First-principles data

Within BLYP, Sr2P (Pnnm) is found to have a density of states within about 0.2 eV of the Fermi energy of 0.992 states/eV per atom.

AgBiCl2S (No. 63) was studied in PBEsol (remark: without LO-TO splitting), where its highest Γ-point phonon frequency equals 325 cm^-1.